Simulation summary

BaGaAl (P-6m2), (11-20) surface, 8.9 Å film; HSE; work function: 3.0 eV
Ti3PdNi2 (P4/mmm), (110) surface, 7.9 Å film; rMS-RPBEl; work function: 3.9 eV
BIr(100) (Pnma, orthorhombic), film 11.5 angstroms in thickness; r²SCAN; work function: 4.6 eV
Mg₄ScZn₅(110) (P4/mmm, tetragonal), film 6.9 angstroms in thickness; r²SCAN (remark: doubtful: the cells may differ in a second way, such as a distortion that only some of them made, so their differences needn't come from the stated change); work function: 4.0 eV
AlCu₃Nb₂(101̄0) (P6₃/mmc, hexagonal), film 8.5 angstroms in thickness; r2SCAN+D3(BJ); work function: 4.0 eV
Ba2Pt2In (C2/c), (010) surface, 9.3 Å film; GGA-PBEsol; work function: 2.7 eV
BiCuZn, Se atom occupying a Bi lattice site in a sheet, 1 of 8 replaced; r²SCAN (remark: doubtful); work function: 4.0 eV
AsSiTe₂Ti₂ (P4̄m2, tetragonal), free-standing 2D crystal, 3-layer-thick film; rVV10 (remark: doubtful); work function: 4.8 eV
FeGa2Al6 (P-62m), (10-10) surface, 6.1 Å film; r²SCAN; work function: 4.3 eV
Ti4VIr3 (I4/mmm), (100) surface, 10.8 Å film; GGA-PBEsol; work function: 4.5 eV
PdAuIn2 (P4/mmm), (110) surface, 4.7 Å film; DFT-LDA (remark: doubtful: the k-mesh, or the interpolation on it, may be too coarse); work function: 4.6 eV
Ba₃Ca, film, in (110) orientation,, roughly 14 angstroms thick; GGA-PBEsol; work function: 2.5 eV
Ca₂Zn₃(100) (Immm, orthorhombic), film 4.4 angstroms in thickness; HSEsol; work function: 2.8 eV
Ba3MnSb2O6 (P-3m1), (10-10) surface, 5.0 Å film; GGA-PBEsol; work function: 3.5 eV
CuNiSc(110) (I4mm, tetragonal), film 6.8 angstroms in thickness; HSE; work function: 3.5 eV
BaSrPt (P3m1), (11-20) surface, 11.0 Å film; rev-vdW-DF2; work function: 2.7 eV
CoW₂(101) (I4/mcm, tetragonal), film 5.5 angstroms in thickness; r²SCAN; work function: 4.7 eV
Ti2Ag (I4/mmm), (100) surface, 4.4 Å film; DFT-LDA; work function: 3.9 eV
Fe₃GeSn, film, in (101̄1) orientation,, film thickness ~8 Å, plane indexed on the ordered lattice, Os replacing the outermost Fe atoms; mBEEF; work function: 4.8 eV
CrNi₄(100) (I4/m, tetragonal), film 8.3 angstroms in thickness; GGA-PBEsol (remark: doubtful); work function: 4.8 eV
HfNi3Zn2 (P-3m1), (10-10) surface, 10.8 Å film; optPBE-vdW; work function: 4.0 eV
RhPt3In, (001) film, about 8 Å thick ({110} on the underlying tetragonal axes), with Al for the outermost In; HSE; work function: 5.2 eV
AlIn₂Sb₃(010) (Cmc2₁, orthorhombic), film 9.1 angstroms in thickness; HISS; work function: 4.5 eV
La₂Y₃(112̄0) (R3̄m, rhombohedral), film 5.4 angstroms in thickness; r²SCAN; work function: 2.8 eV
Al₂Cu₃Zn(001) (Imma, orthorhombic), film 18.8 angstroms in thickness; HSE (remark: doubtful); work function: 4.7 eV
AgIn₂Sc₃(110) (P4/mmm, tetragonal), film 9.5 angstroms in thickness; rMS-RPBEl; work function: 3.7 eV
C₂In₂VZr₃(112̄0) (P3m1, trigonal), film 4.9 angstroms in thickness; GGA-PBEsol; work function: 3.6 eV
C₂CoPu(010) (Amm2, orthorhombic), film 11.2 angstroms in thickness; GGA-PBEsol (remark: doubtful); work function: 4.0 eV
MnSe₄Sn (C2/m, monoclinic), free-standing 2D crystal, 2-layer-thick film; DFT-LDA; work function: 5.8 eV
NiSiTa(112̄0) (R3̄m, rhombohedral), film 5.8 angstroms in thickness; HSE; work function: 4.3 eV
Ba4Mg5Y, (110) film, about 12 Å thick (on the ordered crystal's own axes), with La for the outermost Ba; GGA-PBEsol; work function: 3.4 eV
MgPd₆Zn₅(010) (Cmmm, orthorhombic), film 18.4 angstroms in thickness; HSE; work function: 4.2 eV